Simulation summary

compound	space group	system	method	remark	result
ordered Ga0.5Al0.5N	P3m1	-0.8% biaxial strain parallel to (0001)	r2SCAN	-	energy relative to the unstrained structure 2.237 meV atom⁻¹; average in-plane stress (tensile positive) -3.905 GPa
alpha-Zn3P2	P4_2/nmc	+3% biaxial strain parallel to (100)	PBEsol	-	energy relative to the unstrained structure 14.07 meV atom⁻¹; average in-plane stress (tensile positive) 4.324 GPa
YSc2InN4	P2/m	+1.5% biaxial strain parallel to (001)	MACE-MPA-0 (machine-learned potential)	-	energy relative to the unstrained structure 7.020 meV atom⁻¹; average in-plane stress (tensile positive) 5.750 GPa
TlInAsBr	Fmmm	-1% biaxial strain parallel to (100)	PET-OMat-S (machine-learned potential)	-	energy relative to the unstrained structure 0.670 meV atom⁻¹; average in-plane stress (tensile positive) -0.356 GPa
Sr2CaF6	Immm	+3.6% biaxial strain parallel to (001)	PBE+D3	-	energy relative to the unstrained structure 15.69 meV atom⁻¹; average in-plane stress (tensile positive) 4.337 GPa
rutile-type ZrO2	P4_2/mnm	(001) in-plane biaxial strain of +3.6%, no out-of-plane cell relaxation	rigid-ion Morse (force field)	-	energy relative to the unstrained structure 54.05 meV atom⁻¹; average in-plane stress (tensile positive) 17.11 GPa
KLuS2	R-3m	-1.5% biaxial strain parallel to (10-10)	r2SCAN	-	energy relative to the unstrained structure 3.732 meV atom⁻¹; average in-plane stress (tensile positive) -1.650 GPa
Bi3SbTe6	Pm	(001) in-plane biaxial strain of +3%, no out-of-plane cell relaxation	GFN1-xTB (tight binding)	-	energy relative to the unstrained structure 15.45 meV atom⁻¹; average in-plane stress (tensile positive) 2.473 GPa
anatase TiO2	-	uniaxial ε_[001] = +2.4%, ε⊥ = 0	PBEsol	-	energy relative to the unstrained structure 3.763 meV atom⁻¹; uniaxial stress σ (positive in tension) 4.569 GPa
Pb2Hg3S5	I-4m2	-3% biaxial strain parallel to (001)	PBEsol	-	energy relative to the unstrained structure 4.821 meV atom⁻¹; average in-plane stress (tensile positive) -0.898 GPa
SrPbRu2O6	Amm2	+0.8% biaxial strain parallel to (001)	MACE-MPA-0 (machine-learned potential)	-	energy relative to the unstrained structure 1.062 meV atom⁻¹; average in-plane stress (tensile positive) 1.667 GPa
ordered NbTe0.75S0.25Se	-	2D slab, uniaxial Δa/a0 = +0.8%, with a the shortest lattice vector	LDA	-	energy relative to the unstrained structure 0.240 meV atom⁻¹; in-plane uniaxial stress (+ tensile, − compressive) 0.590 N/m
CdI2-type MgI2	P-3m1	+2.25% [1-100]/[11-20] shear strain	LDA	-	energy relative to the unstrained structure 0.922 meV atom⁻¹; τ 0.411 GPa
Cs2PbSnI6	P4/m	-2% biaxial strain in the (001) plane	PET-OMAD-S (machine-learned potential)	-	energy relative to the unstrained structure 3.907 meV atom⁻¹; average in-plane stress (tensile positive) -0.719 GPa
Ti4WC5	R-3m	+1.6% biaxial strain parallel to (0001)	MACE-MPA-0 (machine-learned potential)	-	energy relative to the unstrained structure 9.114 meV atom⁻¹; average in-plane stress (tensile positive) 8.688 GPa
Ba2SrZr2SnO9	P3m1	+2% biaxial strain in the (0001) plane, other dimensions held	PBE	doubtful	energy relative to the unstrained structure 11.64 meV atom⁻¹
HfW2S3Se3	-	2D slab, strained +0.5% along both in-plane axes	PBEsol	-	energy relative to the unstrained structure 0.695 meV atom⁻¹; mean in-plane 2D stress (positive = tensile) 0.695 N/m
ordered W0.75Mo0.25S2	P-6m2	+1.5% biaxial strain parallel to (0001)	PET-OMAD-S+D3(BJ) (machine-learned potential)	-	energy relative to the unstrained structure 7.170 meV atom⁻¹; average in-plane stress (tensile positive) 4.524 GPa
Ga3AsSb2	Imm2	-2.4% uniaxial strain along [100]	PBE+D3	-	energy relative to the unstrained structure 4.794 meV atom⁻¹; uniaxial stress σ (positive in tension) -2.187 GPa
Ti3Hf2C2N3	R3m	(0001) in-plane biaxial strain of +2.4%, no out-of-plane cell relaxation	PET-OMat-S (machine-learned potential)	-	energy relative to the unstrained structure 22.46 meV atom⁻¹; average in-plane stress (tensile positive) 13.22 GPa
2H-WSe2	P63/mmc	-2.25% biaxial strain in the (0001) plane	PET-MAD-S 1.6+D3(BJ) (machine-learned potential)	-	energy relative to the unstrained structure 15.12 meV atom⁻¹; average in-plane stress (tensile positive) -5.282 GPa
NbW2Si6	Fmmm	-2% [001] uniaxial strain	CHGNet 0.3.0 (machine-learned potential)	-	energy relative to the unstrained structure 1.934 meV atom⁻¹; uniaxial stress σ (positive in tension) -2.150 GPa
ordered ZnSe0.5Te0.5	P3m1	-0.75% biaxial strain parallel to (11-20)	PBE	-	energy relative to the unstrained structure 0.971 meV atom⁻¹; average in-plane stress (tensile positive) -0.690 GPa
Ti7C3N4	I4mm	(001) in-plane biaxial strain of +3%, no out-of-plane cell relaxation	PET-OMat-S (machine-learned potential)	-	energy relative to the unstrained structure 31.69 meV atom⁻¹; average in-plane stress (tensile positive) 16.03 GPa
ordered PbHf0.5Ti0.5O3	Pmm2	-0.5% biaxial strain parallel to (001)	PET-MAD-S 1.6 (machine-learned potential)	-	energy relative to the unstrained structure 0.506 meV atom⁻¹; average in-plane stress (tensile positive) -1.133 GPa
rock-salt SrSe	Fm-3m	-1.2% uniaxial strain along [001]	SevenNet-0 (machine-learned potential)	-	energy relative to the unstrained structure 1.110 meV atom⁻¹; uniaxial stress σ (positive in tension) -0.967 GPa
ordered Zr0.5Ti0.5Se2	I-4m2	+1.5% [100] uniaxial strain	PBEsol	-	energy relative to the unstrained structure 2.614 meV atom⁻¹; uniaxial stress σ (positive in tension) 2.463 GPa
Ga2AlP3	I-4m2	-1.5% biaxial strain parallel to (001)	MACE-MPA-0 (machine-learned potential)	-	energy relative to the unstrained structure 3.533 meV atom⁻¹; average in-plane stress (tensile positive) -1.830 GPa
TiMo3S6Se2	-	2D slab, strained +2% along both in-plane axes	GFN1-xTB (tight binding)	-	energy relative to the unstrained structure 6.308 meV atom⁻¹; mean in-plane 2D stress (positive = tensile) 1.537 N/m
Ga3AlP2As2	Amm2	-2.4% uniaxial strain along [010]	PBE	-	energy relative to the unstrained structure 5.099 meV atom⁻¹; uniaxial stress σ (positive in tension) -2.965 GPa
CuMnSb	I-4m2	+3% uniaxial strain along [110], other dimensions held	SevenNet-0 (machine-learned potential)	-	energy relative to the unstrained structure 5.171 meV atom⁻¹; uniaxial stress σ (positive in tension) 2.861 GPa
SiC	P-6m2	+2.4% biaxial strain in the (0001) plane	rev-vdW-DF2	-	energy relative to the unstrained structure 31.95 meV atom⁻¹; average in-plane stress (tensile positive) 14.70 GPa